{"compound": "Si vacancy with added 3 H near the interface of pseudomorphic Si0.75Ge0.25 on Si(001)", "system": "depth in Si = 3.4 Å, relative to interface 1", "method": "HSE", "remark": "one site in one model; this method missed its lab check", "0/-1 CTL relative to the Si₀.₇₅Ge₀.₂₅ VBM [eV]": 0.66}
{"compound": "SiO2 on Si0.75Ge0.25(110) strained to Si", "system": "Si dangling bond (backed by three Si, a centre of the Pb family) with added O near the interface, 0.8 Å into the Si0.75Ge0.25 from interface 2", "method": "TASK", "remark": "one site in one model; one charge is only metastable; a lower structure may be missing; the passivant also bonds to other atoms; the defect moves or rebonds away from this site; a nearby site is lower; a lower state of another sort isn't counted; the same calculation in HSE06 missed its lab check", "0/-1 CTL relative to the Si₀.₇₅Ge₀.₂₅ VBM [eV]": 1.18}
{"compound": "P on Si's site near the interface of HfO2/SiO2 on Si0.75Ge0.25(001) strained to Si", "system": "2.1 Å into the Si0.75Ge0.25 from interface 1, the upper (001) face of Si0.75Ge0.25 against SiO2", "method": "r²SCAN", "remark": "one site in one model; one charge is only metastable; includes a wider rearrangement of the stack; the same calculation in HSE06 missed its lab check", "0/-1 CTL relative to the Si₀.₇₅Ge₀.₂₅ VBM [eV]": 0.79}